First-principles data

[LDA] cubic boron nitride, under uniaxial strain of +3% in the [111] direction: energy relative to the unstrained cell = 15.38 meV/atom, uniaxial stress, positive in tension = 27.69 GPa
[non-SCC DFTB (tight binding)] α-cristobalite SiO2 [P41212], +2% uniaxial strain along [110]: energy relative to the unstrained cell = 1.062 meV/atom, uniaxial stress, positive in tension = 1.290 GPa
[GFN1-xTB (tight binding)] Al2PAs [P-4m2], +3.6% shear strain between [100] and [001]: energy relative to the unstrained cell = 3.771 meV/atom, shear stress = 1.562 GPa
[GGA-PBE] In2NP [No. 156], +4.5% shear, axes [1-100] and [0001]: energy relative to the unstrained cell = 3.587 meV/atom, shear stress = 1.202 GPa